First-principles data

Formula, Symmetry, Case, Theory, Remark, Result
isolated system of one neutral magnesium atom and one neutral niobium atom, -, "lowest-lying state found, central collision (b = 0), energy in the centre-of-mass frame", scalar-relativistic CCSD(T), not checked against measurements, r_min at 1 eV 2.146 Å; r_min at 3 eV 1.917 Å; r_min at 10 eV 1.596 Å; r_min at 30 eV 1.300 Å; r_min at 100 eV 0.993 Å; r_min at 1000 eV 0.4997 Å
ZrB2, #191, "AlB2-type, (10-11)[-12-10] shear, other stress components relaxed", RPBE, the same calculation in r2SCAN missed its lab check, ideal shear strength (first maximum of the true stress) 43.5 GPa
reaction Al(EtCp)(CH3)* → Al(CH3)* + (EtCp)* on Al-terminated RuAl(100), -, -, harmonic transition-state theory on rev-vdW-DF2, "this method missed its lab check on barriers; only an estimate, as no saddle converged", "log10 of the forward rate coefficient in s⁻¹ at 200 °C 4.1; log10 of the forward rate coefficient in s⁻¹ at 300 °C 5.7; log10 of the forward rate coefficient in s⁻¹ at 400 °C 6.8; log10 of the reverse rate coefficient in s⁻¹ per surface site at 300 °C, for unit coverages of the reacting species 7.6"
Al at the Ir(111)/TiN(111) coincidence interface with Ti-terminated TiN, -, "1.02 nm² of interface per solute atom, surface cell ratio 16:13, relative rotation 13.9°, residual TiN strain 0.8% / 0.8%", PBEsol, "not checked against measurements; an idealized interface, with no sites tried inside the TiN", "lowest segregation energy, referenced to a substitutional site in bulk Ir (negative values favour segregation) -0.05 eV"